Formula; Symmetry; Case; Theory; Total magnetic moment per atom [μB/atom]
trigonal PbRuTeO6; P312, trigonal; +2% biaxial strain in the (0001) plane; DFT-PBEsol; 0.22